Simulation summary

Q: What does DFT (r2SCAN) give for Zr5Fe4Cu (P4/mmm)?
A: The density of electronic states at ε_F is 0.77 per eV per atom.

Task: estimate the DFT (r2SCAN) result for Mg8Au6Al (R-3).
Answer: density of electronic states at ε_F 0.35 per eV per atom

Q: What does DFT (r2SCAN) give for La2Rh4PtAs3 (P-4m2)?
A: The density of electronic states at ε_F is 0.43 per eV per atom.

Task: estimate the DFT (r2SCAN) result for SrNi2Si (P6_3/mmc).
Answer: density of electronic states at ε_F 0.54 per eV per atom